Compound; Symmetry; Case; Functional; Result
PbCoSiO4; Cc; -; r2SCAN+U; "elastic shear modulus 30 GPa; modulus of elasticity 79 GPa"
antiperovskite Li3HTe; -; temperature: 300; r2SCAN; c-axis phonon thermal conductivity κph at room temperature (Boltzmann transport equation, r²SCAN meta-GGA) 2.16 W/(m·K)
Li3LuAt6; C2/m, monoclinic; -; r2SCAN+rVV10; cell volume per atom 35.1 Å³/atom
Cu3SnP7; P21/m; temperature: 300; r2SCAN; "κL along the highest-κ direction at room temperature (r2SCAN, BTE) 3.62 W/(m·K); Tr(κL)/3 of the isotopically pure material at room temperature (BTE, r2SCAN functional) 3.00 W/(m·K); relative weight of four-phonon processes in the scattering of heat-conducting phonons at room temperature (r2SCAN Boltzmann transport) 11.8 %; Λ50 at room temperature (phonon BTE, r2SCAN) 30.1 nm; κL along a at room temperature (BTE, r2SCAN) 3.02 W/(m·K); κL along b at room temperature (r2SCAN, phonon BTE) 2.85 W/(m·K)"
(112) MgFeScO4 surface; P4122, tetragonal; -; r2SCAN+U; specific surface energy 1.60 J/m2
NaLiBaGa2O2N2; P2/m, monoclinic; -; LDA; K0 106 GPa
RuGaAl; Fdd2, orthorhombic; -; r2SCAN with the gap of HSE06, with independent particles; "film extinction coefficient at 365 nm 2.37; optical constant n of the film at a wavelength of 365 nm 3.66"
KNaLiAs; Pmn21, orthorhombic; -; r2SCAN; K0 18 GPa
Ga2Se5; I4/m, tetragonal; -; r2SCAN; calculated EP at the smallest direct gap 2.42 eV
Al2BiSb; R3m, rhombohedral; -; HSE06; calculated band gap 1.09 eV
CdGa2GeAs4; I-42m; -; r2SCAN; K0 66 GPa
theta-alumina; C2/m, monoclinic; -; G0W0@r2SCAN; "p-type Fermi surface complexity factor Nv*K* from G0W0 1.4; G0W0 hole effective mass along the lightest direction 1.94 m₀; maximum directional hole effective mass (G₀W₀) 5.33 m₀; assured Nv*K* for holes from single-shot GW 1.4; assured valence-band density of states effective mass in the G0W0 approximation 3.37 m₀"
Al2CTe; I-42d, tetragonal; -; Boltzmann equation in r2SCAN; "relative coherence contribution to the lattice thermal conductivity at room temperature (BTE, r2SCAN) 0.81 %; κL,max/κL,min at room temperature (r2SCAN, BTE) 1.16; 300 K lattice thermal conductivity (LTC) in the lowest-κ direction from r2SCAN Boltzmann transport calculations 19.51 W/(m·K); mean relative phonon linewidth at room temperature (BTE, r2SCAN) 0.49 %; average lattice thermal conductivity at room temperature (r2SCAN) 20.6 W/(m·K)"
delafossite copper aluminum oxide; R-3m, rhombohedral; temperature: 600, bands: hse06, doping: 21; Boltzmann transport with scattering in proportion to the density of states (r2SCAN's bands fitted to HSE06's, with spin-orbit coupling); "Seebeck coefficient α with DOS-proportional scattering at an n-type doping level of 10²¹ cm⁻³ and 600 K -4 μV K⁻¹; Seebeck coefficient at 600 K and a hole concentration of 10²¹ cm⁻³ with a scattering rate proportional to the density of states 287 μV K⁻¹"
AlB2; P6/mmm; start: r²SCAN; G0W0@r2SCAN; "quasiparticle renormalization factor Z at EF from G₀W₀ on top of r²SCAN 0.78; G0W0 band narrowing at the Fermi level (r2SCAN starting point) 0.00 %; occupied quasiparticle bandwidth from one-shot GW on r2SCAN 16.55 eV"
CaSb2S4; C2/m; -; r2SCAN+rVV10; cell volume per atom 28.4 Å³/atom